Computed values

formula	space group	system	theory	remark	ionization energy [eV]
MoSeTe	P3m1	sheet, 2 layers	LDA	doubtful	5.75